the reaction Ni(EtCp)2* → Ni(EtCp)* + (EtCp)* on Ni/Si-terminated NiSi(111) precovered with 3.9 CH3 per nm² (1.54 nm² cell) was studied in harmonic transition-state theory on optB88-vdW//rev-vdW-DF2 (remark: the same calculation in rev-vdW-DF2 missed its lab check on clean surfaces' barriers; a lower path may have been missed; any barrier to entering the layer is left out; DFT didn't follow the whole path; may be too fast, as any rise to the separated fragments isn't counted), where its log10 of the reactive sticking coefficient at 300 °C, neglecting site blocking by the layer equals -3.5.

The (F_O–C_Si) defect complex in low quartz (SiO2) (net spin 1 μB at charge 0 and 0 μB at charge -1, in a metastable form at charge -1) was studied in DD-r2SCAN (remark: it has rearranged away from the named sites; such values missed their lab check), where its reorganisation energy λ for q = 0, starting at the q = -1 equilibrium geometry equals 2.07 eV, its S (q = 0, from the q = -1 geometry) equals 39, its effective vibrational quantum ħΩ at charge 0 along the generalized coordinate Q between charge states 0 and -1 equals 49 meV, its reorganisation energy λ for q = -1, starting at the q = 0 equilibrium geometry equals 2.04 eV, its S (q = -1, from the q = 0 geometry) equals 34 and its effective vibrational quantum ħΩ at charge -1 along the generalized coordinate Q between charge states 0 and -1 equals 54 meV.

Within PBE0-D3(BJ) on r2SCAN+rVV10 geometries, the reaction S-S + HCl → S-Cl + H-S of one molecule with one S-S bond in amorphous GeS2 network (at one 2.06 Å bond picked for a low product, with the attacked S bonded to 1 S and 1 Ge, and the leaving S to 1 S and 1 Ge at an angle of 114° to the bond) (remark: a learned potential made the glass) is found to have a calculated Γ-point band gap of the cell before the molecule is introduced of 2.72 eV, a calculated supercell band gap at Γ with the unreacted molecule nearby of 2.74 eV, a calculated Eg (Γ point, TS) of 2.12 eV and a calculated Γ-point electronic gap of the cell in the reaction's final state of 2.71 eV.

An ordered monolayer of the carboxylic acid C12H25NO2 (R-COOH → RCOO* + H*, R = 11-aminoundecyl, H* on a surface anion) on bare wurtzite ZnO(10-10) (3.98 molecules per nm², 2 per cell) was studied in rev-vdW-DF2 (remark: this kind of calculation missed its lab check; such changes were mostly too negative), where its work function change upon coating (vacuum level shift, no band bending) equals -1.85 eV.

the conversion of adsorbed CH3NC(CH3)NC and adsorbed oxygen into adsorbed CH2NC(CH3)NC and adsorbed OH on Co(0001) was studied in rev-vdW-DF2, where its transition-state C–H bond length for the bond being broken equals 1.47 Å, its H–O distance in the transition state, forming bond equals 1.19 Å, its magnitude of the imaginary frequency at the transition state in the rigid-slab approximation equals 1324 cm⁻¹, its total net Bader charge of the adsorbed species in the TS geometry equals -1.51 e and its ZPE correction to the forward barrier equals -0.15 eV.

gaseous Os(C8H10O)(acac)2 (C8H10O has SMILES C1=CC2CC=CC(C1)O2) (from the crystal with space group P-1, 2 formula units per primitive cell, hypothetical packing copied from the Ru analogue) was studied in rev-vdW-DF2, where its dipole moment μ equals 4.27 D, its lowest harmonic vibrational wavenumber equals 23 cm⁻¹, its mean distance between bonded osmium and oxygen atoms equals 2.087 Å and its mean distance between bonded osmium and carbon atoms equals 2.168 Å.

An O atom (bonded to 3 Ga at 1.84 to 1.89 Å) (the 4th highest in coupling of 4 such) in amorphous form of Ga2O3 (defect-free, quenched sample 5) was studied in LAK on r2SCAN geometries (remark: such values missed their lab check; a learned potential made the glass), where its C_Q (e²qQ/h) of ¹⁷O equals 3.19 MHz.

Within rev-vdW-DF2, the reaction acac* → CH3C(O)CHC(CH2)O* + H* on Al/Cu-terminated η2-CuAl(001) (axes b < c < a) (acac: acetylacetonate) is found to have a transition-state C–H bond length for the bond being broken of 1.64 Å, a magnitude of the imaginary frequency at the transition state in the rigid-slab approximation of 834 cm⁻¹, a total net Bader charge of the adsorbed species in the TS geometry of -2.10 e and a ZPE correction to the forward barrier of -0.18 eV.

An O atom (bonded to 1 In and 3 Zn; 3.91 Å from the defect) at interstitial H (charge +1; as a hydroxyl; nearest metals Zn at 2.3 Å, Zn at 2.5 Å, Zn at 2.5 Å, In at 2.6 Å and Zn at 2.7 Å) in amorphous In-Zn mixed oxide with a molar In-to-Zn ratio of 1:2 was studied in HSE06 on r2SCAN geometries (remark: such values missed their lab check; a learned potential made the glass), where its C_Q (e²qQ/h) of ¹⁷O equals 1.70 MHz.

Within LC-ωPBE-D3(BJ)/SMD//B3LYP-D4, the aqueous-phase reaction of NH2O⁻ with Si(SiH3)3-SiH3 (Si cluster model) that breaks the Si-Si bond (3 further explicit waters, etchant at 1 mol/L, associative path) (remark: this method missed its lab check) is found to have a ΔGRC relative to isolated reactants (T = 25 °C) of 30.1 kJ mol⁻¹, a relative Gibbs energy of TS1 (Si-O formation, 25 °C, separated reactants taken as zero) of 41.6 kJ mol⁻¹, a Gibbs free energy at 25 °C of adduct intermediate Int1 referenced to the infinitely separated reactants of 29.7 kJ mol⁻¹, a free energy of the Si–Si cleavage transition state TS2 at 25 °C relative to the reactants at infinite separation of 101.1 kJ mol⁻¹, a relative Gibbs energy ΔG of INT2 (bond cleaved, incoming group bound to the central atom, 25 °C, separated reactants as zero) of 78.1 kJ mol⁻¹ and a relative Gibbs energy of the third transition state (hydrogen transfer, 25 °C, separated reactants = 0) of 107.2 kJ mol⁻¹.

The (Cu_i–Mg_Hf) defect complex in monoclinic HfO2 [P21/c] (charge +1, atom: O with 1 Cu at 1.82 Å, 2 Hf at 2.16 to 2.23 Å and 1 Mg at 2.24 Å, 1.8 Å from the defect) was studied in PBEsol ΔSCF on r2SCAN geometries (remark: such values missed their lab check; less sure, as charge may have moved towards the hole), where its O 1s binding energy shift with respect to the corresponding site in the pristine bulk equals 0.59 eV and its O 1s BE shift referenced to the mean over O sites in the pristine host equals 0.35 eV.

Within DFT-r2SCAN, an O atom (neighbours Ga at 1.87 Å (which has 4 O), Zn at 1.99 Å (4 O), Zn at 2.02 Å (4 O), Zn at 2.26 Å (3 O); 3.45 Å from the defect) at an O vacancy (charge 0; the missing O was bonded to 4 Zn; nearest metals Zn at 1.6 Å, Zn at 1.8 Å, Zn at 1.8 Å, Zn at 2.9 Å and Zn at 3.1 Å) in amorphous oxide with a metal composition of In:Ga:Zn = 1:3:6 (remark: not checked against measurements; a learned potential made the glass; with the core hole its sign may differ) is found to have a ΔEB(O 1s, initial state) with respect to the pristine-film O average of 0.17 eV and an initial-state contribution to the O 1s binding energy shift, referenced to the same atom with no defect present of -0.26 eV.

Within rev-vdW-DF2, the reaction Ru(cyclo[CCHCHCHCH])* → Ru* + cyclo[CCHCHCHCH]* on Ru/Si-terminated CsCl-type RuSi(110) precovered with 14.4 Si per nm² (0.97 nm² cell) (remark: this method missed its lab check on clean surfaces' barriers; the surface itself rearranges; the layer rearranges into a higher form than its reference, and a lower one may exist; an adsorbed state may be short-lived; only an estimate, as no saddle converged) is found to have an energy barrier for the surface reaction from the adsorbed initial state of 2.11 eV.

Within BEEF-vdW on rev-vdW-DF2 geometries, an ordered monolayer of the thiol C10H5F17S (R-SH → RS* + ½ H2, R = 1H,1H,2H,2H-perfluorodecyl) on bare Ti(0001) substrate (remark: this kind of calculation missed its lab check; r2SCAN+rVV10's magnetism here may be an artefact; at one density or more, without spin, though the layer may be magnetic) is found to have a SAM packing density with the lowest energy per adsorbate (2.25 vs 2.69 vs 3.37) of 2.25 molecules/nm².

SnO2 (P42/mnm) doped on the O site at an atomic ratio Se/(Se + O) = 1.04% (5.7×10²⁰ cm⁻³) (periodic array of neutral dopants, at the undoped r2SCAN lattice, site symmetry m, no spin-orbit coupling) was studied in DFT-r2SCAN (remark: not checked against measurements; another form is close in energy, and other methods may prefer it), where its scattering potential of the dopant for conduction electrons (product of cell volume and r.m.s. matrix element, wave vector change 0.57 Å⁻¹, 1.07 eV from the band edge) equals 38 eV Å³.

Within CCSD(T)//ωB97X-D3(BJ), PtCl2(CO)2 + Ga(CH3)3 → Pt(CH3)Cl(CO)2 + Ga(CH3)2Cl (gas-phase ligand exchange) (remark: not checked against measurements) is found to have a molar reaction enthalpy ΔrH at T = 298 K of -88.4 kJ mol⁻¹.

The removal of one surface atom as RhCl3(g) on initially bare Rh(111), after adsorbing 16.1 Cl per nm² (0.75 nm² cell) was studied in r2SCAN+rVV10 (remark: not checked against measurements; a rebuilt layer, which a real surface needn't reach; an upper bound; r2SCAN+rVV10's magnetism here may be an artefact), where its ΔE_rem (minimum over sites found, any ligands supplied by the surface) equals 3.12 eV.

aqueous Ga-P scission with H3PO4 as the etching species (Ga(OH)2(H2O)-PH2 cluster for GaP) (6 further explicit waters, etchant at 1 mol/L, a path on which the metal first binds the new group) was studied in LC-ωPBE-D3(BJ)/SMD//B3LYP-D4 (remark: this method missed its lab check; in ωB97M-V/SMD it lies below a neighboring minimum, so is no barrier from that side; includes the metal's uptake of water; the metal may hold too few waters), where its relative Gibbs energy of TS3 (Ga-P scission, 25 °C, separated reactants = 0) equals -22.2 kJ mol⁻¹.

Within TASK, Zn_Hf point defect close to the interface of amorphous HfO2 on amorphous In3GaZn2O8 (1.7 Å into the amorphous HfO2 from interface 2, at a site bonded to 6 O) (remark: one site in one model; involves a charge at which the stack's own anions bond to each other; not converged with the cell's size; the same calculation in HSE06 missed its lab check) is found to have a defect effective U parameter centered on charge state +1 of -0.46 eV and a defect effective U parameter centered on charge state -1 of -0.19 eV.

the elementary step AlH(CH3)Cl* + * → Al(CH3)Cl* + H* on Ni2Al3(10-11) with Al termination was studied in rev-vdW-DF2 (remark: this method missed its lab check), where its energy barrier for the surface reaction from the adsorbed initial state equals 0.44 eV and its transition-state energy referenced to the vapour-phase reactant equals -1.85 eV.

Within DFT-r2SCAN, an O atom (bonded to 3 In; to 4 In without the defect; 2.77 Å from the defect) at interstitial H (charge -1; as a hydroxyl; nearest metals In at 2.5 Å, In at 2.7 Å, In at 2.8 Å, In at 2.9 Å and In at 2.9 Å) in amorphous form of In2O3 (remark: not checked against measurements; a learned potential made the glass; it may ionize in a larger cell; metals trap two of the electrons, and in HSE06 such forms are almost never as stable as charge +1; includes a lasting rearrangement of the glass; without the cell's charged background, about 0.2 eV higher per unit of positive charge; with the core hole its sign may differ) is found to have a ΔEB(O 1s, initial state) with respect to the pristine-film O average of -0.29 eV and an initial-state contribution to the O 1s binding energy shift, referenced to the same atom with no defect present of -0.14 eV.

a wurtzite Al0.67Sc0.33N(0001) film sandwiched between Ti-terminated TiN(111) electrodes under short-circuit conditions (8 cation planes thick, ordered alloy with zigzag chains of the rarer cation, rock-salt TiN strained to fit the film, single domain, with Al in place of the metal of the electrode's first plane at its top interface, polarized away from the top interface, at the interface that the polarization points away from) was studied in r2SCAN+rVV10 (remark: not checked against measurements; the electrode is strained by up to 5.6%; an interface reacted), where its N(film)–Al(electrode) contacts per unit interface area equals 32.6 per nm², its shortest N(film)–Al(electrode) distance equals 1.93 Å, its average N–Al contact length (N in the film, Al in the electrode) equals 2.01 Å, its area-normalized count of contacts between Al in the film and Al in the electrode equals 14.5 per nm², its smallest d(Al–Al) between film and electrode equals 2.39 Å and its average length of contacts between film Al and electrode Al atoms equals 2.73 Å.

An O vacancy with added NH (charge +6; 0.6 Å into the amorphous In3GaZn2O8 from the interface; nearest its centre are H at 0.5 Å, N at 0.5 Å and O at 1.6 Å) in a stack of non-crystalline Al2O3 layer over a non-crystalline In3GaZn2O8 underlayer was studied in PBEsol on HSE06 geometries (remark: atoms' shifts narrowly missed their lab check; one small model of the interface; includes a wider rearrangement of the stack; an unsure alignment; atoms move off their sites; the passivant doesn't stay bonded at the defect), where its defect-induced O 1s XPS binding energy shift in the initial-state approximation, averaged over the 2 atoms forming the lower-valued of 2 sets located 1.6 Å from the center of the defect equals 3.45 eV, its defect-induced chemical shift of the oxygen 1s binding energy (initial state, one atom, higher-valued of 2 environments at 1.6 Å from the defect centre) equals 3.65 eV, its change in initial-state O 1s binding energy caused by the defect at one atom 2.5 Å from its centre equals 0.22 eV, its change in initial-state Al 2p binding energy caused by the defect at one atom 3.0 Å from its centre equals 0.78 eV, its initial-state ΔBE(Ga 2p) due to the defect (single atom, lower ΔBE of 2 site types 3.0 Å from defect center) equals 1.58 eV and its defect-induced chemical shift of the gallium 2p binding energy (initial state, one atom, higher-valued of 2 environments at 3.0 Å from the defect centre) equals 1.66 eV.

ZrO2 (Pca2₁) ((011) film at -1% biaxial strain, lowest unconstrained path found for polarization reversal in 32 formula units) was studied in HSE06 on r2SCAN+rVV10 geometries (remark: not checked against measurements), where its ferroelectric switching barrier equals 36.2 meV per formula unit.